Within r²SCAN+U, NaLa3V4O12 (P1) is found to have a crystal density of 5.97 g/cm³ and an energy above the convex hull of competing phases of 3 meV per atom.
Within r²SCAN+rVV10, ClI2Zr (No. 25) is found to have a total magnetic moment per atom of 0.00 μB/atom.
Within r²SCAN, CuEuSn2 (No. 63) is found to have a modulus of rigidity of 27 GPa and a modulus of elasticity of 69 GPa.
Cs3AgSn4 (Ama2) was studied in GGA-PBE, where its total magnetic moment per atom equals 0.00 μB/atom.
Within r²SCAN, ClO3RbU (No. 11) is found to have an enthalpy of formation of -2.93 eV atom⁻¹.
thortveitite-type dimanganese diphosphate (No. 12) was studied in HSE, where its redshift of the HSE06 gap E_g upon FM alignment of the moments equals 0.73 eV and its HSE06 energy gap of the FM spin configuration equals 4.64 eV.
cubic Cl3CsHg was studied in r²SCAN+rVV10, where its total magnetic moment per atom equals 0.00 μB/atom.
Ti2TcHg (P4/mmm) was studied in the RPA on formation and cohesion (on PBEsol's orbitals) (remark: from hcp Ti), where its ΔE_f^RPA equals -0.37 eV atom⁻¹.